Calculated properties

When N/Mo(100) with 7.6 N atoms nm⁻² adsorbed on the originally clean surface (surface area of 0.79 nm² per cell) is calculated with r²SCAN+rVV10 (remark: from a provisional projection; r2SCAN+rVV10's magnetism here may be an artefact), the mean ICOHP of the intact Mo–Mo back bonds before modification, for surface Mo bonded to 1 N of the added atoms is -2.10 eV and the avg. ICOHP (Mo–Mo back bonds, intact), after modification, surface Mo bound to 1 added N is -1.81 eV.